{"compound": "Zr2Ti2PdAu", "space_group": "I-4m2, no. 119", "method": "DFT (PBEsol)", "DOS near EF (about ±0.4 eV) [states/eV per atom]": 0.764, "G_Hill [GPa]": 41.17, "aggregate Young's modulus Y (VRH) [GPa]": 112.4, "highest phonon frequency at q = 0 for the cell used in the calculation [cm^-1]": 259.7, "energy relative to the composition-weighted average of Zr4PdAu and Ti4PdAu in their P4/mmm forms [meV/atom]": 38.26, "ν (Hill average)": 0.365}